Simulation summary

Formula, System, Theory, Remark, Result
"CH₂N(CH₂)CH₂* on Al/Cu-terminated η2-CuAl(001), Miller indices in the b < c < a setting", -, r2SCAN+rVV10//rev-vdW-DF2, the same calculation in rev-vdW-DF2 missed its lab check, "formation energy E_f with respect to gaseous CH₄, NH₃ and H₂ 3.14 eV"
polar orthorhombic (Pca21) Hf0.25Zr0.75O2 with Y on 6.25% of the cation sites and compensating vacancies on 1.56% of the O sites, "stress-free, one quasi-random Zr23Hf7Y2O63 cell", HSE06, not checked against measurements, calculated electronic band gap (counting any defect levels) 4.98 eV